orthorhombic Co2GaY6 [Immm] by r2SCAN (remark: metallic, and in good metals electrons carry most of the heat) -> K/G 1.79, vl 4.17 km s⁻¹, vt 2.36 km s⁻¹, average speed of sound 2.62 km s⁻¹, θD 267 K, κ_min 0.58 W/m-K
triclinic C23H14Br2O [P-1] by r2SCAN+rVV10 -> 2p-projected electron count per C site in the occupied bands 2.8, centroid of the occupied C 2p PDOS (E_VBM = 0) -4.90 eV, 1s-projected electron count per H site in the occupied bands 0.7, centroid of the occupied H 1s PDOS (E_VBM = 0) -5.89 eV, 2p-projected electron count per O site in the occupied bands 4.6, centroid of the occupied O 2p PDOS (E_VBM = 0) -3.46 eV
monoclinic C12H12Br2CdN2 [C2/c] by r2SCAN+rVV10 -> average Bader charge of N -1.33 e, average Bader charge of H 0.06 e, average Bader charge of Cd 1.15 e, average Bader charge of C 0.17 e, average Bader charge of Br -0.63 e
orthorhombic AlEuF5 [Immm] by r2SCAN -> absolute difference between majority- and minority-spin VBM energies 6.57 eV, opposite-spin conduction band edge above the CBM 0.31 eV